VMo₇ [#166], neutral vanadium antisite on the Mo site (site 2 of 3), 32-atom simulation cell; DFT-r2SCAN; average DOS within approximately ±0.4 eV of the Fermi level: 0.517 states/eV per atom
Ti₆SnGePt [#174]; DFT-PBEsol; formation energy from the elements: -0.57 eV per atom
InGa2Al2P5 [I-4m2], Se substituting for P (next to 2 Ga and 2 In), 10% Se; SCAN+rVV10; computed widest band gap in the vicinity of the Fermi level: 1.550 eV; computed electronic gap between occupied and empty levels: 0.000 eV
Cs₂RuO₂Cl₄ [#139], (100) slab, 7.2 Å thick film; DFT-HSE06; CBM depth below vacuum: 4.35 eV